Computed values

PBEsol+DMFT run on L12 Pt₃Cr in Pm3̄m, No. 221 finished: long-time d-shell moment in the paramagnet (maximum over sites) = 3.345 μ_B, largest unscreened (instantaneous) d-shell local moment = 3.631 μ_B
PBEsol+DMFT run on InPdCoHf in P4/nmm, No. 129 finished: long-time d-shell moment in the paramagnet (maximum over sites) = 0.520 μ_B, largest unscreened (instantaneous) d-shell local moment = 1.459 μ_B, effective mass enhancement = 1.720
PBEsol+DMFT run on NbS2H, sheet, two layers, parallel, S over S finished: long-time d-shell moment in the paramagnet (maximum over sites) = 0.060 μ_B, largest unscreened (instantaneous) d-shell local moment = 1.647 μ_B
PBEsol+DMFT run on MoWCr4 in F-43m, 1 + 1 superlattice finished: long-time d-shell moment in the paramagnet (maximum over sites) = 0.254 μ_B, largest unscreened (instantaneous) d-shell local moment = 1.953 μ_B, effective mass enhancement = 1.206
PBEsol+DMFT run on MnFeCo2Si2 in P21/c, 2 + 2 superlattice finished: long-time d-shell moment in the paramagnet (maximum over sites) = 2.767 μ_B, largest unscreened (instantaneous) d-shell local moment = 3.095 μ_B
PBEsol+DMFT run on Al₃FeLa in Pm3̄m, No. 221 finished: long-time d-shell moment in the paramagnet (maximum over sites) = 0.172 μ_B, largest unscreened (instantaneous) d-shell local moment = 1.603 μ_B, effective mass enhancement = 1.208
PBEsol+DMFT run on MoSnTa₂S₆Se₂ in Pm, No. 6, 1 + 1 superlattice finished: long-time d-shell moment in the paramagnet (maximum over sites) = 0.142 μ_B, largest unscreened (instantaneous) d-shell local moment = 1.774 μ_B, effective mass enhancement = 1.038
PBEsol+DMFT run on NbTaLi₂O₄ in P6̄m2, No. 187, 1 + 1 superlattice finished: long-time d-shell moment in the paramagnet (maximum over sites) = 0.000 μ_B, largest unscreened (instantaneous) d-shell local moment = 1.511 μ_B
PBEsol+DMFT run on alpha-AuTi finished: long-time d-shell moment in the paramagnet (maximum over sites) = 0.093 μ_B, largest unscreened (instantaneous) d-shell local moment = 1.658 μ_B, effective mass enhancement = 1.153
PBEsol+DMFT run on Ni₂HfSi₂ in I4/mmm, No. 139 finished: long-time d-shell moment in the paramagnet (maximum over sites) = 0.054 μ_B, largest unscreened (instantaneous) d-shell local moment = 0.962 μ_B, effective mass enhancement = 1.135
PBEsol+DMFT run on GaPd₂Ba in R3̄m, No. 166 finished: long-time d-shell moment in the paramagnet (maximum over sites) = 0.014 μ_B, largest unscreened (instantaneous) d-shell local moment = 0.599 μ_B, effective mass enhancement = 1.006
PBEsol+DMFT run on WMoB₂O₈ in P4̄, No. 81, 2 + 2 superlattice finished: long-time d-shell moment in the paramagnet (maximum over sites) = 1.512 μ_B, largest unscreened (instantaneous) d-shell local moment = 2.021 μ_B